Task: estimate the PET-OMat-S (machine-learned potential) result for the (11-20) surface of Zr2N2S (space group P-3m1) (5.4 Å film).
Answer: E_surf 1.52 J/m^2

Task: estimate the r2SCAN+rVV10 result for the (11-20) surface of YScCSe (space group R3m) (5.4 Å film).
Answer: E_surf 1.64 J/m^2